DFT results

Compound	Symmetry	System	Method	Remark	Result
HfTe3 (hafnium tritelluride)	P21/m	-	DFT (r2SCAN)	-	density of states within about 0.4 eV of the Fermi level 0.277 states/eV per atom
InBi	P4/nmm	Sc substituting for In, 1 in 16	DFT (PBEsol)	-	density of states within about 0.4 eV of the Fermi level 0.422 states/eV per atom
TiAu2	I4/mmm	Mg(Au), 10% Mg-doped	DFT (r2SCAN)	-	density of states within about 0.4 eV of the Fermi level 0.568 states/eV per atom; spin polarisation near the Fermi level 48.93 %; net spin moment of the cell 3.434 μB; largest spin moment on one atom 0.770 μB
TiRuIrSn	I-4m2	Bi(Sn), 1-in-8 replacement	HISS	-	density of states within about 0.4 eV of the Fermi level 0.233 states/eV per atom
TaNi5	F-43m	Cu substituting for Ni (16-fold site), 1 in 20	PBEsol+SOC	-	density of states within about 0.4 eV of the Fermi level 0.812 states/eV per atom
Sc4Ru7Ge6	Im-3m	Bi substituting for Ge, 1 in 12	DFT (PBEsol)	-	density of states within about 0.4 eV of the Fermi level 0.748 states/eV per atom
Sr4Ag	R-3m	-	BEEF-vdW	-	density of states within about 0.4 eV of the Fermi level 1.032 states/eV per atom
Hf2Au8Zn	Immm	-	DFT (PBEsol)	-	density of states within about 0.4 eV of the Fermi level 0.309 states/eV per atom; shear modulus (Hill average) 37.07 GPa; Young's modulus (Hill average) 103.3 GPa; Poisson's ratio (Hill average) 0.393; longitudinal speed of sound in a polycrystal 3.509 km/s; transverse speed of sound in a polycrystal 1.471 km/s
Hf6CN	P-31c	Cl substituting for C, 25% Cl	MS-B86bl	-	density of states within about 0.4 eV of the Fermi level 0.621 states/eV per atom
Y4Rh3Bi8	P-4m2	neutral Rh-on-Bi antisite (site 3 of 4), 30-atom cell	DFT (PBEsol)	-	density of states within about 0.4 eV of the Fermi level 0.707 states/eV per atom
FePt4PdP	P4/mmm	-	DFT (r2SCAN)	not the ground state	density of states within about 0.4 eV of the Fermi level 0.410 states/eV per atom; spin polarisation near the Fermi level -43.70 %; largest spin moment on one atom 3.623 μB
NbWMo2C2	P21	-	DFT (PBEsol)	-	density of states within about 0.4 eV of the Fermi level 0.490 states/eV per atom; shear modulus (Hill average) 163.3 GPa; Young's modulus (Hill average) 417.0 GPa; Poisson's ratio (Hill average) 0.277; longitudinal speed of sound in a polycrystal 6.979 km/s; transverse speed of sound in a polycrystal 3.878 km/s
La4Ge2As	I-42d	Si(Ge), 1-in-8 replacement	hybrid DFT (HSE06)	-	density of states within about 0.4 eV of the Fermi level 0.630 states/eV per atom
La3Pt4Ga4	C2/m	-	optB88-vdW	-	density of states within about 0.4 eV of the Fermi level 0.499 states/eV per atom
TaSnSe2	P63/mmc	Hf(Ta), 1-in-8 replacement	WC	-	density of states within about 0.4 eV of the Fermi level 0.429 states/eV per atom
MgTi2Sn	P4/mmm	-	r2SCAN-L	-	density of states within about 0.4 eV of the Fermi level 0.980 states/eV per atom
Ca4Ir	Pm-3m	V(Ir)⁰, cell size N_atoms = 40	mBEEF	-	density of states within about 0.4 eV of the Fermi level 0.669 states/eV per atom
ordered Hf0.875Zr0.125N	P-1	V(Hf)⁰ (site 1 of 4), cell size N_atoms = 32	DFT (r2SCAN)	-	density of states within about 0.4 eV of the Fermi level 0.248 states/eV per atom
Au4CuSn3	P-6m2	-	optB86b-vdW	-	density of states within about 0.4 eV of the Fermi level 0.392 states/eV per atom
Ca3LaY3Te8	R-3m	-	DFT (PBEsol)	-	density of states within about 0.4 eV of the Fermi level 0.316 states/eV per atom
YB4 (yttrium tetraboride)	P4/mbm	P(B) (site 1 of 3), 1-in-32 replacement	r2SCAN+SOC	-	density of states within about 0.4 eV of the Fermi level 0.124 states/eV per atom
V3Co5	Cmmm	-	DFT (r2SCAN)	-	density of states within about 0.4 eV of the Fermi level 0.911 states/eV per atom; spin polarisation near the Fermi level 4.60 %; largest spin moment on one atom 1.072 μB
MgPd7As2Te2	I4/mmm	Si(As), 1-in-4 replacement	DFT (r2SCAN)	-	density of states within about 0.4 eV of the Fermi level 0.397 states/eV per atom
Mg7YZn5	Cm	neutral Zn-on-Mg antisite (next to 7 Mg, 1 Y and 6 Zn), 26-atom cell	r2SCAN+rVV10	-	density of states within about 0.4 eV of the Fermi level 0.299 states/eV per atom